crystal & symmetry & system & theory & remark & result \\
\hline
monoclinic Pd$_{3}$NiSi$_{4}$ & Pm & neutral Pd vacancy (site 2 of 3), 32-atom supercell, referenced to the pure elements & DFT-PBEsol & - & defect formation enthalpy ΔH$_{f}$ 2.43 eV \\
triclinic Ba$_{8}$SiGeBr$_{8}$ & P$\bar{1}$ & - & hybrid DFT (HSE06) & - & enthalpy of formation -1.85 eV atom⁻¹ \\
monoclinic Y$_{2}$Sc$_{3}$GaN$_{6}$(100) & C2/m & d$_{slab}$ = 20.6 Å & vdW-DF-cx & doubtful: it includes the strain energy of another functional's geometry & surface formation energy 1.22 J/m2 \\
monoclinic Sn$_{3}$Ge$_{3}$Si$_{4}$ & Cm & - & OFR2 & - & computed ε(lowest unoccupied) − ε(highest occupied) 0.186 eV \\
tetragonal CaFe$_{2}$SiP & I4mm & - & DFT-PBEsol & - & DOS near E$_{F}$ (about ±0.4 eV) 0.790 states/eV per atom \\
orthorhombic Fe$_{3}$CoNi$_{2}$Ge$_{3}$ & Amm2 & - & r2SCAN+rVV10 & - & mean atomic volume 12.3 Å^3/atom \\
monoclinic ZnGa$_{4}$GeN$_{6}$ & Cm & Si substitutional on Ga (site 1 of 2), 1 out of 12 & PET-OMat-S (machine-learned potential) & - & substitution energy -0.61 eV \\
triclinic Pd$_{8}$SnAs$_{2}$ & P$\bar{1}$ & Cd substitutional on Pd (13-fold site), 1 out of 24 & DFT-PBEsol & - & substitution energy 0.04 eV \\
tetragonal TaCo$_{4}$Al$_{3}$ & I4/mmm & - & PET-OMat-S (machine-learned potential) & - & enthalpy of formation -0.53 eV atom⁻¹ \\
AcScTeO6 & P312 & (11-20) surface, 10.7 Å film & HISS & - & electron affinity χ 3.25 eV \\
Sn2ZrF8 & C2/m & Bi substituting for Sn, 1 in 6 & DD-RSH-CAM & doubtful: differences from other cells or methods may come from unequal k-meshes, smearings or other settings & max. atomic spin moment m$_{s}$ 0.534 μB \\
fluorite-type PtAl2 & Fm-3m & Li substituting for Al, 1 in 16 & vdW-DF-C09 & doubtful: it includes the strain energy of another functional's geometry & substitution energy 0.90 eV \\
monoclinic Cu$_{2}$TeSe$_{3}$ & Cc & - & DFT-PBEsol & doubtful: the gap is so narrow that the bands may be inverted & effective mass of electrons 0.49 m_0 \\
tetragonal Ca$_{2}$Ni$_{3}$AlSi$_{4}$ & P$\bar{4}$m2 & neutral Ni vacancy (5-fold site), 30-atom host supercell & DFT (r2SCAN) & - & DOS near E$_{F}$ (about ±0.4 eV) 0.384 states/eV per atom \\
monoclinic Co$_{2}$Cu$_{2}$In$_{2}$BiSb & Pm & - & DFT (r2SCAN) & - & DOS near E$_{F}$ (about ±0.4 eV) 0.545 states/eV per atom; Hill shear modulus 43.15 GPa; modulus of elasticity (Hill average) 114.0 GPa; enthalpy of mixing ΔH$_{mix}$ from the Pmn21 end members CoCuInBi and CoCuInSb 8.270 meV/atom; Voigt-Reuss-Hill Poisson ratio ν$_{VRH}$ 0.321; longitudinal sound velocity v$_{l}$ (polycrystalline) 4.096 km s⁻¹ \\
Ac2Cu2O5 & C2/m & - & MACE-MPA-0 (machine-learned potential) & - & B$_{0}$ 105 GPa \\
Zr2Pd2Cu2GaAl & P-4m2 & neutral Ga-on-Al antisite, 32-atom cell, from the pure elements & DFT-PBEsol & - & defect formation enthalpy ΔH$_{f}$ 0.21 eV \\
MgY2AlN & P4/mmm & neutral Mg-on-Al antisite, 40-atom cell, from the pure elements & hybrid DFT (HSE06) & doubtful: it includes the strain energy of another functional's geometry & defect formation enthalpy ΔH$_{f}$ 1.32 eV \\
triclinic NaIBr$_{3}$ & P$\bar{1}$ & - & hybrid DFT (HSE06) & doubtful: it includes the strain energy of another functional's geometry & enthalpy of formation -0.75 eV atom⁻¹ \\
monoclinic Au$_{2}$CuSn$_{3}$ & C2/m & - & DFT-PBEsol & - & mean atomic volume 21.1 Å^3/atom \\
Ta$_{2}$Nb & - & (10-10) film, around 12 Å thick, {211} surface in the parent cubic setting, substitutional Zr on the outermost Ta sites & DFT-PBEsol & - & mean nearest-neighbour distance 2.807 angstrom; out-of-plane distance between the outermost atoms 10.73 angstrom; distance from a substituent to the closest unsubstituted atom of the slab 2.852 angstrom \\
monoclinic Y$_{2}$ScZr$_{3}$N$_{6}$ & C2/m & - & DFT (r2SCAN) & - & DOS near E$_{F}$ (about ±0.4 eV) 0.223 states/eV per atom \\
AgAlO2 & Pna21 & (100) surface, 5.3 Å film & DFT (r2SCAN) & - & electron affinity χ 3.69 eV \\
tetragonal In$_{2}$Ga$_{3}$Sb$_{5}$(100) & I$\bar{4}$m2 & d$_{slab}$ = 6.7 Å & DFT (r2SCAN) & - & electron affinity χ 4.49 eV \\
orthorhombic Fe$_{5}$SbAs$_{3}$ & Imm2 & - & hybrid DFT (HSE06) & doubtful: it includes the strain energy of another functional's geometry & enthalpy of formation 0.00 eV atom⁻¹ \\
cubic Cs$_{2}$LiCdF$_{6}$ & Fm$\bar{3}$m & - & MS0 & - & enthalpy of formation -2.34 eV atom⁻¹ \\
CdHfF$_{6}$ & - & (001) film, about 8 Å thick, with bromine in place of the outermost fluorine & hybrid DFT (HSE06) & - & valence band maximum below the vacuum level 8.59 eV \\
CrB-type ScSi & - & Be substitutional on Si, 1 out of 14 & PET-OMat-S (machine-learned potential) & - & substitution energy 1.22 eV \\
SrLa4Ag5 & - & (110) film, about 8 Å thick, with Au for the outermost Ag & hybrid DFT (HSE06) & - & computed bandgap 0.00 eV \\
monoclinic AgBiW$_{2}$O$_{8}$ & C2/m & neutral interstitial H, 24-atom supercell, referenced to the pure elements & r2SCAN+D3(BJ) & doubtful: it includes the strain energy of another functional's geometry & defect formation enthalpy ΔH$_{f}$ 0.53 eV \\
tetragonal LaPd$_{4}$In$_{2}$(101) & I4/mmm & d$_{slab}$ = 13.1 Å & DFT-PBEsol & - & surface formation energy 1.19 J/m2 \\
cubic TaRuCoZn & F$\bar{4}$3m & Fe substitutional on Ru, 1 out of 8 & hybrid DFT (HSE06) & - & substitution energy 1.95 eV \\